| Formula | Case | Method | Length of the new Al-O bond in the product [Å] | Length of the new C-Hf bond in the product [Å] |
|---|---|---|---|---|
| bare monoclinic HfO2(-111) | reaction AlMe3 → AlMe2* + Me* (dissociative adsorption), simulation cell of area 1.31 nm² | r2SCAN+rVV10 | 1.87 | 2.25 |